DFT results

Formula; Symmetry; Theory; Volume per atom [Å^3/atom]
orthorhombic thallium oxyfluoride (TlOF); No. 70; DFT (r2SCAN); 13.5
tetragonal AlEu2O6Si; No. 139; DFT (r2SCAN); 10.1